According to DD-r2SCANH with spin-orbit coupling, monoclinic PoOI2 (P2_1/m) has a theoretical band gap of 1.66 eV.

At the the study of doping limits (r2SCAN+rVV10, against HSE06's band edges) level, Cu3PS4 (Pmn21) shows a p-type doping limit above the valence-band top of -1.19 eV and a n-type doping limit below the conduction-band bottom of 1.09 eV.

At the HSE06 hybrid DFT level, rhombohedral CdHfO3 (R3c) shows a theoretical band gap of 4.05 eV.

According to HSE06 hybrid DFT, AgSnF7 (P-1) has a theoretical least direct gap of 3.06 eV.

According to r2SCAN+U ΔSCF, hexagonal KBr (P6_3/mmc) has a Stokes shift of Eu²⁺ of 0.16 eV and a depth of Eu²⁺'s 5d level below the conduction band of 0.76 eV.

According to r2SCAN+rVV10, RaBe2O3 (R3) has a formation energy of -2.87 eV per atom.

According to VASP (PBEsol with hybrid band edges), GaSb, doped with 10^19.83 cm⁻³ Cd, grown at 700 °C with anion share 0.45 has a log10 of the holes per cm³ of 19.83, a log10 of the compensating charge per cm³ of 16.75 and a supersaturation of 0.0147 eV.

At the GGA-PBEsol level, LaSmThAl6 (P6mm) (remark: 4f levels left out) shows a theoretical band gap of 0.00 eV.

According to our DFT code (PBEsol), Si: silicon with 3 N added, in charge state +1, structure 6054a8 has an energy from the start of -3.09 eV.

At the r2SCAN meta-GGA level, the orthorhombic Rh2O3(211) surface (Pbcn) shows a surface energy of 1.96 J/m².

According to r2SCAN meta-GGA, tetragonal NpRu2Si2 (I4/mmm) has a highest vibration at Γ, without the longitudinal shift of 391 cm⁻¹.

According to r2SCAN meta-GGA, cubic LiMgHfPd (F-43m) has a volume of 16.9 Å³ per atom.

At the DD-RSH-CAM level, trigonal CdInIO6 (P321) shows a theoretical band gap by DD-RSH-CAM of 4.56 eV.

At the r2SCAN meta-GGA level, the monoclinic Tm3Cu4Sn4(20-1) surface (C2/m) (remark: on (20−1), with the saddle 0.07 eV below the gas) shows a barrier to splitting gaseous NH3 in r2SCAN of 0.00 eV.

At the DFT code (PBEsol) level, GaAs: GaAs with 3 As removed, in charge state −1, structure c8ab58 shows an energy from the start of -0.86 eV.

At the HSE (33% exact exchange) level, SnSe, doped with 10^19.95 cm⁻³ Na, grown at 700 °C with anion share 1 shows an acceptor level of 0.00300 eV.